Relaxed structures from a DFT study of interstitial Ta in GaAs (F-43m)

They can include metastable forms and reference structures, such as a clean host or a free molecule. Learned potentials proposed many of the starting structures, and made any amorphous part.

A periodic cell (As108Ga108Ta, net moment 1 μB), relaxed in HSE06:
217
Lattice="0 0 -17.0037 17.0042 0 0 0 -17.0043 0" pbc="T T T"
Ga 11.333 -17.001 -17.001
Ga 17.002 -16.99 -16.993
Ga 0.024 -11.351 -16.987
Ga 5.669 -11.337 -17
Ga 2.85 -8.517 -16.981
Ga 14.159 -8.484 -16.992
Ga 5.683 -5.692 -16.987
Ga 11.322 -5.666 -16.993
Ga 16.975 -5.638 -16.978
Ga 2.816 -2.823 -16.992
Ga 14.157 -2.821 -16.991
As 1.419 -15.577 -15.584
As 7.087 -15.589 -15.591
As 12.753 -15.585 -15.587
As 4.251 -12.752 -15.585
As 9.921 -12.754 -15.591
As 15.588 -12.755 -15.584
As 1.422 -9.923 -15.569
As 7.084 -9.918 -15.585
As 12.754 -9.92 -15.588
As 4.255 -7.09 -15.569
As 9.909 -7.087 -15.584
As 15.577 -7.077 -15.57
As 7.087 -4.252 -15.584
As 1.409 -4.24 -15.57
As 12.746 -4.25 -15.58
As 4.252 -1.418 -15.588
As 9.918 -1.417 -15.587
As 15.586 -1.41 -15.58
Ga 14.168 -17.001 -14.166
Ga 0.001 -14.169 -14.164
Ga 5.67 -14.173 -14.175
Ga 11.337 -14.17 -14.17
Ga 2.836 -11.343 -14.159
Ga 8.505 -11.338 -14.175
Ga 14.173 -11.335 -14.169
Ga 5.675 -8.504 -14.159
Ga 11.34 -8.501 -14.173
Ga 17.002 -8.5 -14.164
Ga 2.832 -5.666 -14.164
Ga 8.501 -5.669 -14.164
Ga 14.16 -5.665 -14.155
Ga 5.667 -2.836 -14.169
Ga 11.333 -2.832 -14.166
Ga 17.002 -2.824 -14.155
Ga 2.833 -0.003 -14.173
Ga 8.502 -0.001 -14.17
As 4.256 -15.597 -12.764
As 9.921 -15.589 -12.755
As 15.587 -15.587 -12.752
As 7.09 -12.758 -12.761
As 12.756 -12.755 -12.755
As 9.929 -9.924 -12.764
As 15.587 -9.92 -12.751
As 4.252 -4.25 -12.751
As 9.919 -4.251 -12.751
As 7.087 -1.42 -12.755
As 12.753 -1.417 -12.751
As 1.416 -12.756 -12.748
As 4.254 -9.921 -12.749
As 1.417 -7.085 -12.748
As 7.088 -7.084 -12.748
As 12.749 -7.087 -12.744
As 15.587 -4.25 -12.745
As 1.419 -1.413 -12.744
Ga 2.836 -14.187 -11.353
Ga 8.519 -8.504 -11.353
Ga 0.001 -17 -11.333
Ga 8.505 -14.173 -11.339
Ga 14.172 -14.171 -11.335
Ga 0.001 -11.337 -11.334
Ga 5.675 -11.342 -11.345
Ga 11.34 -11.338 -11.34
Ga 2.837 -8.505 -11.332
Ga 14.175 -8.504 -11.33
Ga 0 -5.668 -11.328
Ga 5.669 -5.669 -11.334
Ga 11.332 -5.669 -11.333
Ga 2.836 -2.838 -11.33
Ga 8.503 -2.836 -11.335
Ga 14.171 -2.834 -11.332
Ga 5.671 -0.004 -11.34
Ga 11.338 -0.001 -11.335
As 1.416 -15.581 -9.922
As 7.09 -15.594 -9.924
As 12.757 -15.59 -9.92
As 4.261 -12.78 -9.946
As 9.926 -12.758 -9.924
As 15.585 -12.753 -9.919
As 1.415 -9.919 -9.919
As 7.112 -9.929 -9.946
As 12.749 -9.919 -9.92
As 4.251 -7.083 -9.919
As 9.913 -7.084 -9.922
As 15.602 -7.097 -9.909
As 1.429 -4.265 -9.909
As 12.752 -4.253 -9.919
As 7.085 -4.249 -9.919
As 4.251 -1.413 -9.92
As 9.922 -1.42 -9.92
As 15.589 -1.415 -9.919
Ga 2.836 -16.993 -8.508
Ga 0 -14.169 -8.502
Ga 5.675 -14.179 -8.507
Ga 11.341 -14.175 -8.504
Ga 2.824 -11.382 -8.548
Ga 8.511 -11.343 -8.507
Ga 14.164 -11.339 -8.506
Ga 0.014 -8.51 -8.47
Ga 5.715 -8.492 -8.548
Ga 11.325 -8.504 -8.508
Ga 2.842 -5.682 -8.47
Ga 8.501 -5.668 -8.502
Ga 14.156 -5.693 -8.514
Ga 0.025 -2.82 -8.514
Ga 5.671 -2.828 -8.506
Ga 11.337 -2.837 -8.499
Ga 8.507 -0.005 -8.504
Ga 14.173 -0.001 -8.499
As 4.367 -10.035 -7.201
As 4.254 -15.582 -7.087
As 9.929 -15.597 -7.089
As 15.587 -15.585 -7.085
As 1.414 -12.752 -7.085
As 7.111 -12.779 -7.094
As 12.75 -12.754 -7.086
As 9.914 -9.922 -7.087
As 15.576 -9.922 -7.089
As 1.47 -7.139 -7.052
As 7.084 -7.082 -7.085
As 12.736 -7.091 -7.089
As 9.917 -4.251 -7.085
As 4.254 -4.24 -7.089
As 15.556 -4.219 -7.125
As 1.424 -1.4 -7.089
As 7.086 -1.414 -7.086
As 12.755 -1.419 -7.083
Ga 2.995 -8.662 -5.836
Ga -0.001 -17 -5.666
Ga 5.677 -16.992 -5.669
Ga 2.836 -14.166 -5.671
Ga 8.519 -14.187 -5.668
Ga 14.175 -14.164 -5.67
Ga 5.713 -11.381 -5.656
Ga 0.012 -11.302 -5.676
Ga 11.324 -11.345 -5.669
Ga 8.498 -8.504 -5.671
Ga 14.145 -8.524 -5.683
Ga 5.634 -5.681 -5.675
Ga 11.332 -5.667 -5.666
Ga 16.898 -5.562 -5.665
Ga 2.856 -2.809 -5.683
Ga 8.496 -2.839 -5.67
Ga 11.34 -0.003 -5.665
Ga 14.161 -2.825 -5.647
As 1.417 -15.581 -4.251
As 12.751 -15.578 -4.253
As 15.602 -12.742 -4.264
As 1.466 -9.874 -4.311
As 12.733 -9.926 -4.255
As 4.206 -7.134 -4.31
As 9.913 -7.085 -4.251
As 7.074 -4.265 -4.264
As 4.258 -1.397 -4.255
As 9.91 -1.414 -4.253
As 7.088 -15.581 -4.25
As 4.247 -12.75 -4.248
As 9.913 -12.756 -4.25
As 7.082 -9.915 -4.248
Ta 1.397 -7.066 -4.234
As 15.475 -7.078 -4.25
As 12.739 -4.244 -4.242
As 1.41 -4.139 -4.249
As 15.58 -1.402 -4.242
Ga 14.155 -11.351 -2.858
Ga 5.683 -2.819 -2.858
Ga 2.832 -16.999 -2.832
Ga 8.501 -17 -2.834
Ga 14.162 -16.991 -2.831
Ga 0 -14.163 -2.834
Ga 5.667 -14.167 -2.834
Ga 11.332 -14.169 -2.834
Ga 2.834 -11.299 -2.849
Ga 8.499 -11.335 -2.834
Ga 5.631 -8.503 -2.849
Ga 11.33 -8.5 -2.832
Ga 8.495 -5.668 -2.835
Ga 14.148 -5.646 -2.805
Ga 11.323 -2.826 -2.831
Ga 16.982 -2.811 -2.804
Ga 16.885 -8.491 -2.718
Ga 2.823 -5.549 -2.718
As 4.252 -15.584 -1.417
As 9.918 -15.586 -1.417
As 15.587 -15.58 -1.416
As 7.083 -12.751 -1.416
As 12.751 -12.755 -1.419
As 1.427 -12.742 -1.432
As 15.553 -9.963 -1.383
As 4.251 -9.919 -1.409
As 9.916 -9.92 -1.417
As 7.074 -7.095 -1.432
As 12.735 -7.079 -1.406
As 9.911 -4.25 -1.416
As 4.295 -4.217 -1.383
As 15.572 -4.236 -1.403
As 1.411 -1.399 -1.406
As 7.087 -1.414 -1.418
As 12.746 -1.41 -1.417
As 1.406 -7.073 -1.307
Ga 2.836 -14.163 -0.005
Ga 8.502 -14.17 -0.002
Ga 14.17 -14.168 0.001
Ga 11.336 -11.335 -0.002
Ga 8.495 -8.503 -0.005
Ga 8.5 -2.834 0.001
Ga 5.667 0 -0.002

A periodic cell (As108Ga108Ta, charge +1, net moment 2 μB), relaxed in HSE06:
217
Lattice="0 0 -17.0037 17.0042 0 0 0 -17.0043 0" pbc="T T T"
Ga 5.669 -16.997 -17
Ga 2.836 -14.182 -16.993
Ga 17.002 -11.34 -16.999
Ga 14.163 -8.503 -17
Ga 11.348 -5.67 -16.993
Ga 8.506 -2.832 -16.999
Ga 14.171 -2.833 -16.999
Ga -0.001 -0.001 -16.999
As 1.416 -15.593 -15.581
As 7.089 -15.587 -15.588
As 12.755 -15.589 -15.586
As 4.254 -12.755 -15.594
As 9.921 -12.755 -15.588
As 15.586 -12.757 -15.585
As 1.417 -9.921 -15.591
As 7.087 -9.921 -15.588
As 12.753 -9.923 -15.588
As 4.251 -7.085 -15.59
As 9.921 -7.088 -15.594
As 15.586 -7.085 -15.592
As 1.417 -4.251 -15.588
As 7.087 -4.251 -15.591
As 12.759 -4.25 -15.581
As 4.251 -1.416 -15.591
As 9.923 -1.416 -15.585
As 15.588 -1.418 -15.584
Ga -0.001 -14.175 -14.169
Ga 5.669 -14.175 -14.178
Ga 11.338 -14.172 -14.171
Ga 2.833 -11.346 -14.181
Ga 8.505 -11.339 -14.175
Ga 14.169 -11.34 -14.172
Ga 5.67 -8.504 -14.176
Ga 11.34 -8.503 -14.178
Ga 17 -8.507 -14.178
Ga 2.835 -5.669 -14.175
Ga 8.512 -5.667 -14.181
Ga 14.171 -5.671 -14.169
Ga 0.002 -2.836 -14.17
Ga 5.673 -2.83 -14.178
Ga 11.341 -2.833 -14.169
Ga 2.837 -0.001 -14.169
Ga 8.506 0.002 -14.172
Ga 14.172 -0.001 -14.169
As 4.251 -15.583 -12.754
As 9.923 -15.589 -12.754
As 15.588 -15.591 -12.752
As 1.416 -12.756 -12.758
As 7.091 -12.765 -12.765
As 12.755 -12.757 -12.754
As 4.25 -9.928 -12.769
As 9.931 -9.925 -12.765
As 15.582 -9.918 -12.758
As 1.419 -7.092 -12.762
As 7.094 -7.084 -12.769
As 12.749 -7.085 -12.754
As 4.258 -4.253 -12.762
As 9.921 -4.25 -12.758
As 15.586 -4.252 -12.754
As 1.418 -1.416 -12.754
As 7.084 -1.412 -12.758
As 12.757 -1.418 -12.752
Ga 5.652 -11.367 -11.367
Ga 2.817 -8.534 -11.355
Ga 8.533 -8.486 -11.367
Ga 5.7 -5.651 -11.355
Ga 16.985 -5.697 -11.355
Ga 2.863 -2.815 -11.355
Ga 5.673 -16.996 -11.34
Ga 2.831 -14.169 -11.336
Ga 8.506 -14.176 -11.338
Ga 14.171 -14.175 -11.337
Ga 11.341 -11.34 -11.338
Ga 16.991 -11.348 -11.35
Ga 14.162 -8.507 -11.341
Ga 11.335 -5.665 -11.336
Ga 8.514 -2.82 -11.35
Ga 14.17 -2.836 -11.334
Ga 0.002 0 -11.334
Ga 11.341 -0.001 -11.337
As 7.173 -10.007 -9.987
As 4.298 -7.132 -9.997
As 1.371 -4.206 -9.965
As 1.417 -15.586 -9.919
As 7.087 -15.583 -9.92
As 12.759 -15.593 -9.92
As 9.937 -12.771 -9.923
As 15.582 -12.756 -9.92
As 4.246 -12.749 -9.913
As 1.402 -9.928 -9.934
As 12.749 -9.921 -9.92
As 9.915 -7.08 -9.913
As 15.578 -7.092 -9.917
As 12.752 -4.251 -9.919
As 7.094 -4.236 -9.934
As 4.258 -1.408 -9.917
As 9.921 -1.412 -9.92
As 15.586 -1.416 -9.918
Ga 5.768 -8.603 -8.678
Ga 2.747 -5.583 -8.589
Ga 2.835 -16.999 -8.501
Ga 8.511 -16.993 -8.503
Ga 0 -14.169 -8.505
Ga 5.668 -14.17 -8.504
Ga 11.347 -14.182 -8.501
Ga 8.543 -11.377 -8.478
Ga 2.823 -11.316 -8.513
Ga 14.159 -11.346 -8.503
Ga 11.336 -8.502 -8.504
Ga 16.985 -8.534 -8.519
Ga 8.482 -5.657 -8.513
Ga 14.165 -5.669 -8.502
Ga 5.7 -2.816 -8.519
Ga 11.335 -2.834 -8.505
Ga 16.985 -2.815 -8.474
Ga 14.171 -0.001 -8.499
As 4.251 -15.584 -7.085
As 9.92 -15.581 -7.083
As 15.586 -15.583 -7.086
As 7.076 -12.751 -7.081
As 12.746 -12.755 -7.083
As 1.423 -12.749 -7.091
As 4.245 -9.877 -7.091
As 9.917 -9.91 -7.081
As 15.571 -9.928 -7.086
As 7.043 -7.079 -7.091
As 12.75 -7.085 -7.085
Ta 4.204 -7.039 -7.132
As 9.915 -4.257 -7.091
As 15.578 -4.253 -7.078
As 1.419 -1.408 -7.078
As 7.094 -1.401 -7.086
As 12.749 -1.416 -7.086
As 1.339 -7.132 -7.038
As 4.298 -4.174 -7.038
Ga 5.67 -16.998 -5.667
Ga 11.341 -16.997 -5.667
Ga 17 -16.996 -5.664
Ga 2.832 -14.17 -5.669
Ga 8.5 -14.168 -5.664
Ga 14.163 -14.175 -5.667
Ga 16.974 -11.367 -5.684
Ga 5.672 -11.315 -5.664
Ga 11.334 -11.334 -5.664
Ga 8.481 -8.506 -5.664
Ga 14.164 -8.504 -5.667
Ga 11.336 -5.666 -5.669
Ga 8.533 -2.803 -5.684
Ga 14.162 -2.829 -5.664
Ga 2.658 -8.602 -5.568
Ga 16.985 -5.651 -5.636
Ga 5.769 -5.492 -5.567
Ga 2.818 -2.816 -5.637
As 4.256 -12.751 -4.261
As 9.92 -12.754 -4.251
As 4.245 -7.079 -4.294
As 9.917 -7.09 -4.261
As 15.582 -1.412 -4.252
As 1.417 -15.583 -4.249
As 7.087 -15.587 -4.249
As 12.753 -15.587 -4.248
As 15.576 -12.765 -4.245
As 1.349 -10.007 -4.163
As 7.091 -9.925 -4.245
As 12.753 -9.921 -4.249
As 15.571 -7.084 -4.242
As 12.749 -4.251 -4.249
As 1.402 -4.236 -4.243
As 7.174 -4.183 -4.163
As 4.25 -1.401 -4.243
As 9.931 -1.405 -4.245
Ga 5.672 -8.506 -2.856
Ga 2.823 -5.657 -2.854
Ga 2.833 -16.993 -2.825
Ga 8.505 -17 -2.831
Ga 5.673 -14.168 -2.836
Ga 11.337 -14.171 -2.832
Ga 17.002 -14.176 -2.83
Ga 2.859 -11.377 -2.794
Ga 8.511 -11.345 -2.826
Ga 14.166 -11.339 -2.831
Ga 11.334 -8.507 -2.836
Ga 16.974 -8.486 -2.804
Ga 8.543 -5.693 -2.793
Ga 14.159 -5.667 -2.825
Ga 5.652 -2.803 -2.803
Ga 11.342 -2.832 -2.83
Ga 16.991 -2.82 -2.822
Ga 14.169 0.002 -2.83
As 4.254 -15.581 -1.416
As 9.921 -15.586 -1.415
As 15.586 -15.589 -1.413
As 1.413 -12.771 -1.4
As 7.086 -12.754 -1.417
As 12.752 -12.755 -1.415
As 4.256 -9.909 -1.42
As 9.92 -9.92 -1.417
As 15.576 -9.925 -1.405
As 1.423 -7.08 -1.422
As 7.075 -7.09 -1.42
As 12.746 -7.088 -1.416
As 4.246 -4.257 -1.422
As 15.582 -4.25 -1.415
As 9.937 -4.247 -1.4
As 1.416 -1.412 -1.415
As 7.091 -1.405 -1.405
As 12.755 -1.416 -1.413
Ga 8.504 -14.171 0
Ga 14.17 -14.172 0.002
Ga 5.673 -11.334 -0.002
Ga 11.337 -11.338 0
Ga 2.832 -8.502 -0.001
Ga 8.5 -8.507 -0.002
Ga 0 -5.665 -0.002
Ga 5.668 -5.666 0
Ga 2.831 -2.834 -0.002
Ga 11.338 0 0.002

A periodic cell (As108Ga108Ta, charge +2, net moment 3 μB), relaxed in HSE06:
217
Lattice="0 0 -17.0037 17.0042 0 0 0 -17.0043 0" pbc="T T T"
As 1.417 -15.583 -15.591
As 7.084 -15.585 -15.589
As 12.747 -15.574 -15.6
As 4.253 -12.754 -15.588
As 9.917 -12.752 -15.589
As 15.587 -12.753 -15.587
As 1.423 -9.932 -15.598
As 7.086 -9.921 -15.588
As 12.753 -9.923 -15.591
As 4.264 -7.091 -15.598
As 9.915 -7.085 -15.591
As 15.585 -7.082 -15.591
As 7.085 -4.251 -15.587
As 12.756 -4.253 -15.591
As 1.413 -4.249 -15.591
As 4.255 -1.417 -15.591
As 9.906 -1.41 -15.6
As 15.589 -1.42 -15.592
Ga 2.852 -16.986 -14.188
Ga 8.496 -17.001 -14.173
Ga 14.194 -16.966 -14.208
Ga 0.006 -14.166 -14.173
Ga 5.671 -14.168 -14.172
Ga 11.333 -14.164 -14.173
Ga 2.837 -11.342 -14.172
Ga 8.5 -11.339 -14.172
Ga 14.165 -11.341 -14.173
Ga 5.674 -8.505 -14.172
Ga 11.318 -8.52 -14.188
Ga 16.981 -8.539 -14.206
Ga 8.498 -5.674 -14.173
Ga 14.146 -5.693 -14.176
Ga 2.871 -5.645 -14.206
Ga 11.298 -2.858 -14.207
Ga 0.025 -2.809 -14.176
Ga 5.672 -2.829 -14.173
As 4.255 -15.583 -12.753
As 9.906 -15.574 -12.759
As 1.418 -12.752 -12.753
As 7.085 -12.753 -12.755
As 12.752 -12.754 -12.754
As 4.264 -9.932 -12.758
As 9.915 -9.923 -12.753
As 1.501 -7.169 -12.834
As 7.084 -7.086 -12.753
As 12.738 -7.1 -12.768
As 15.587 -4.251 -12.757
As 1.432 -1.402 -12.768
As 7.086 -1.416 -12.754
As 12.668 -1.332 -12.838
As 15.589 -15.583 -12.75
As 15.585 -9.924 -12.749
As 9.914 -4.253 -12.75
As 4.255 -4.249 -12.749
Ga 0.129 -5.797 -11.466
Ga 14.04 -2.704 -11.466
Ga 0.025 -16.998 -11.36
Ga 14.145 -8.509 -11.361
Ga 11.33 -5.693 -11.36
Ga 2.841 -2.809 -11.361
Ga 5.672 -17.001 -11.341
Ga 11.298 -16.967 -11.312
Ga 2.838 -14.166 -11.34
Ga 8.496 -14.164 -11.334
Ga 14.17 -14.164 -11.337
Ga 0.001 -11.343 -11.336
Ga 5.675 -11.343 -11.334
Ga 11.333 -11.341 -11.341
Ga 2.872 -8.54 -11.31
Ga 8.498 -8.506 -11.34
Ga 5.675 -5.669 -11.336
Ga 8.496 -2.833 -11.337
As 1.413 -15.583 -9.921
As 7.085 -15.587 -9.919
As 12.756 -15.583 -9.917
As 4.251 -12.754 -9.918
As 9.919 -12.753 -9.919
As 15.587 -12.753 -9.919
As 1.414 -9.924 -9.916
As 7.085 -9.919 -9.918
As 12.757 -9.924 -9.921
As 4.256 -7.082 -9.916
As 9.915 -7.082 -9.921
As 15.587 -7.09 -9.919
As 1.422 -4.251 -9.919
As 7.085 -4.251 -9.919
As 12.749 -4.251 -9.919
Ta 15.586 -4.25 -9.92
As 4.255 -1.421 -9.921
As 9.914 -1.42 -9.917
As 15.587 -1.412 -9.919
Ga 2.871 -16.968 -8.525
Ga 8.498 -17.001 -8.496
Ga 14.146 -16.998 -8.477
Ga 0.001 -14.164 -8.501
Ga 5.675 -14.164 -8.502
Ga 11.333 -14.166 -8.496
Ga 2.839 -11.342 -8.495
Ga 8.496 -11.343 -8.502
Ga 14.17 -11.343 -8.501
Ga 0.025 -8.509 -8.477
Ga 5.673 -8.507 -8.495
Ga 11.3 -8.539 -8.525
Ga 2.841 -5.693 -8.477
Ga 8.496 -5.669 -8.501
Ga 5.675 -2.834 -8.501
Ga 11.33 -2.809 -8.477
Ga 14.04 -5.797 -8.373
Ga 0.129 -2.704 -8.373
As 4.264 -15.576 -7.079
As 9.915 -15.583 -7.085
As 15.585 -15.583 -7.088
As 1.419 -12.756 -7.083
As 7.085 -12.753 -7.083
As 12.753 -12.752 -7.084
As 4.256 -9.924 -7.084
As 9.907 -9.932 -7.079
As 15.59 -9.924 -7.088
As 1.433 -7.101 -7.069
As 7.088 -7.087 -7.083
As 4.256 -4.254 -7.088
As 15.587 -4.251 -7.08
As 9.915 -4.249 -7.089
As 7.084 -1.416 -7.084
As 12.738 -1.402 -7.07
As 12.672 -7.169 -7.001
As 1.501 -1.336 -7.001
Ga 5.674 -17.002 -5.665
Ga 2.838 -14.166 -5.664
Ga 8.5 -14.168 -5.664
Ga 14.166 -14.166 -5.664
Ga 0.007 -11.342 -5.663
Ga 5.672 -11.34 -5.664
Ga 11.334 -11.342 -5.665
Ga 8.498 -8.506 -5.664
Ga 0.025 -5.693 -5.661
Ga 5.673 -5.675 -5.663
Ga 8.498 -2.83 -5.664
Ga 14.145 -2.809 -5.661
Ga 11.318 -16.986 -5.65
Ga 16.981 -16.968 -5.631
Ga 2.854 -8.522 -5.648
Ga 14.196 -8.54 -5.63
Ga 11.3 -5.645 -5.631
Ga 2.872 -2.86 -5.63
As 15.588 -12.754 -4.251
As 7.085 -4.251 -4.251
As 1.423 -15.576 -4.239
As 7.086 -15.586 -4.249
As 12.753 -15.583 -4.247
As 4.253 -12.753 -4.249
As 9.918 -12.754 -4.249
As 1.418 -9.924 -4.246
As 7.085 -9.921 -4.249
As 12.748 -9.932 -4.238
As 4.256 -7.086 -4.246
As 9.907 -7.091 -4.239
As 15.59 -7.082 -4.246
As 1.414 -4.254 -4.246
As 12.757 -4.249 -4.247
As 4.264 -1.412 -4.238
As 9.915 -1.417 -4.247
As 15.585 -1.421 -4.247
Ga 2.837 -17.002 -2.828
Ga 8.5 -17.002 -2.831
Ga 14.165 -17.001 -2.83
Ga 0 -14.164 -2.827
Ga 5.67 -14.17 -2.832
Ga 11.334 -14.168 -2.831
Ga 2.838 -11.34 -2.83
Ga 8.502 -11.338 -2.832
Ga 14.172 -11.343 -2.827
Ga 0.007 -8.507 -2.829
Ga 5.672 -8.506 -2.83
Ga 11.334 -8.505 -2.828
Ga 2.839 -5.675 -2.829
Ga 8.496 -5.668 -2.827
Ga 14.17 -5.669 -2.828
Ga 0.001 -2.834 -2.828
Ga 5.675 -2.836 -2.827
Ga 11.333 -2.829 -2.83
As 4.253 -15.586 -1.416
As 9.917 -15.585 -1.418
As 15.587 -15.587 -1.417
As 1.419 -12.753 -1.417
As 7.085 -12.753 -1.417
As 12.751 -12.753 -1.417
As 4.253 -9.921 -1.417
As 9.918 -9.921 -1.416
As 15.588 -9.919 -1.417
As 1.419 -7.087 -1.415
As 7.085 -7.087 -1.417
As 12.753 -7.086 -1.418
As 4.251 -4.251 -1.417
As 9.919 -4.251 -1.417
As 15.587 -4.251 -1.417
As 1.418 -1.416 -1.418
As 7.085 -1.415 -1.417
As 12.752 -1.416 -1.416
Ga 0.006 -17.001 -0.004
Ga 5.671 -17.002 -0.003
Ga 11.333 -17.001 -0.006
Ga 2.837 -14.168 -0.002
Ga 8.501 -14.169 -0.001
Ga 14.172 -14.164 -0.006
Ga 0 -11.343 -0.006
Ga 5.67 -11.338 0
Ga 11.334 -11.339 -0.003
Ga 2.838 -8.506 -0.004
Ga 8.5 -8.506 -0.002
Ga 14.166 -8.506 -0.004
Ga 0.001 -5.669 -0.006
Ga 5.675 -5.668 -0.006
Ga 11.333 -5.674 -0.004
Ga 2.838 -2.83 -0.004
Ga 8.496 -2.835 -0.006
Ga 14.17 -2.833 -0.006
